Task: estimate the DFT (PBE) result for a two-dimensional structure of WS2.
Answer: calculated energy band gap 1.83 eV

Q: What does B3LYP give for rock-salt AlN?
A: The calculated energy band gap is 6.25 eV.
When AlN (wurtzite, P63mc) is measured, the band gap is 6.28 eV (300 K).

Q: What does DFT (PBEsol) give for Mn6IrNiN2 [#123]?
A: The calculated energy band gap is 0.00 eV.

Q: What does HSE06@PBE give for LiAuO2 [#15]?
A: The calculated energy band gap is 2.81 eV.